Calculations on TaV3Si2C2 (P3m1) with HSE yield a mean density of states in a window of roughly ±0.2 eV centred on E$_F$ of 0.239 states/eV per atom.
With GGA-PBEsol, we obtain for VNb$_3$ (Fm$\bar{3}$m) a mean density of states in a window of roughly ±0.2 eV centred on E$_F$ of 1.544 states/eV per atom, a mean Fermi velocity ⟨v$_F$⟩ of 4.513 10⁵ m/s, a direction-averaged ω$_p$ of 8.149 eV and a ρ × λ (directional average) of 4.161 10⁻¹⁶ Ω m².
With HSE, we obtain for CaPdAg$_4$ (F$\bar{4}$3m) (biaxial ε$_∥$ = +1%, (111) plane) a mean density of states in a window of roughly ±0.2 eV centred on E$_F$ of 0.255 states/eV per atom, an E$_{strain}$ of 1.454 meV atom⁻¹ and a direction-averaged in-plane stress σ$_{ip}$ (positive for tension) of 1.196 GPa.
With TM, we obtain for Ti$_3$Mo$_3$Al$_2$ (Pmm2) (constrained to the W$_3$Mo$_3$Al$_2$ lattice) a mean density of states in a window of roughly ±0.2 eV centred on E$_F$ of 1.297 states/eV per atom.